First-principles data

HgZn2Te3 in Cc
functional: r²SCAN+rVV10
calculated min. direct gap: 0.97 eV

C15 ScAl2 in Fd-3m
functional: r²SCAN
phonon-limited resistivity at 300 K along the most conductive direction (r2SCAN): 16.23 μΩ·cm

CoIn$_3$ in P4$_2$/mnm, tetragonal
functional: r²SCAN
net magnetic moment μ: 0.00 μB/atom

CoCuGe$_2$Mn in Pmma, orthorhombic
functional: r²SCAN
ΔE$_f$: -0.09 eV/atom

Fe3Pt13 in Amm2
functional: r²SCAN
modulus of rigidity: 70 GPa
E: 191 GPa

N$_3$ScTi$_2$ (0 1 0) surface in Immm, orthorhombic
functional: r²SCAN
surface formation energy: 1.44 J/m^2

rubidium lanthanum tantalate in P4/mmm, tetragonal
functional: r²SCAN
net magnetic moment μ: 0.00 μB/atom

Cu$_2$S$_2$Se$_2$SiZn in Pmn2$_1$, orthorhombic
functional: r²SCAN
remark: without LO-TO splitting
top zone-centre optical mode: 469 cm-1

STe$_2$Y$_6$ in P2$_1$/c, monoclinic
functional: r²SCAN
volume: 28.3 Å³ per atom

IrSbTe in P213
functional: r²SCAN
phononic thermal conductivity κ$_{ph}$ parallel to the crystallographic a axis at 300 K from the BTE at the r2SCAN level: 17.75 W/(m K)
b-axis κ$_l$ at T = 300 K obtained by solving the BTE with the r²SCAN functional: 17.75 W/(m K)
c-axis lattice thermal conductivity at 300 K from the Boltzmann transport equation with r2SCAN: 17.75 W/(m K)
Λ$_{50}$ at 300 K (phonon BTE, r2SCAN): 74.8 nm
isotope-pure κ$_{ph}$ at T = 300 K, averaged over directions (BTE, r2SCAN): 18.50 W/(m K)
four-phonon scattering fraction for heat-carrying modes at 300 K from the Boltzmann transport equation with r2SCAN: 4.2 %

AgCu$_2$S$_4$Sb (1 0 2) surface in I$\bar{4}$, tetragonal
functional: r²SCAN+rVV10
surface formation energy: 0.47 J/m^2

Cs$_2$Se$_4$Si in C2/m, monoclinic
functional: r²SCAN
modulus of rigidity: 7 GPa
E: 18 GPa

Na2Zn2Si2O7 in Ama2
functional: HSE
calculated energy band gap: 5.27 eV

Sc5AsSe4 in I4/m
functional: isotropic Eliashberg theory in r²SCAN
superconducting T$_c$ within the isotropic approximation to Eliashberg theory: 1.8 K

lead(IV) sulfide in P6$_3$mc, hexagonal
functional: r²SCAN+rVV10
phononic thermal conductivity κ$_{ph}$ parallel to the crystallographic a axis at 300 K from the BTE at the r2SCAN level: 5.43 W/(m K)
b-axis κ$_l$ at T = 300 K obtained by solving the BTE with the r²SCAN functional: 5.43 W/(m K)
c-axis lattice thermal conductivity at 300 K from the Boltzmann transport equation with r2SCAN: 1.15 W/(m K)
Λ$_{50}$ at 300 K (phonon BTE, r2SCAN): 26.2 nm
isotope-pure κ$_{ph}$ at T = 300 K, averaged over directions (BTE, r2SCAN): 4.02 W/(m K)
four-phonon scattering fraction for heat-carrying modes at 300 K from the Boltzmann transport equation with r2SCAN: 7.4 %

BeNi$_4$Zn$_3$ in P4/mmm, tetragonal
functional: r²SCAN
ΔE$_f$: -0.29 eV/atom